Computed values

Compound	Symmetry	Case	Method	Remark	Harmonic mean of the directional hole effective masses [m_e]
S1 Se1 Sn1	-	atomically thin sheet, uniaxial ε = +1.2% along the shortest lattice translation	GLLB-SC	-	0.467
Al1 Ga1 O3	R32, No. 155	-	DFT (LDA)	doubtful	1.483
MgHfO3	R3m	on the lattice of MgTiO3	vdW-DF-cx	-	1.520
K4SbTaO6	P3	-	DFT (LDA)	doubtful	6.143
MgO	Fm-3m	+2.4% biaxial strain in the (001) plane	DFT-PBE	-	0.833
Pb2 S6 Sc1 Ta1	C2/m, No. 12	-	TPSS	-	0.491
Ge5 N8 Si1	Pm, No. 6	biaxially strained by -2% in the (010) plane	PBE+D3(BJ)	-	1.294
O6 Th1 Ti2	C2/c, No. 15	-	r2SCAN+rVV10	-	2.351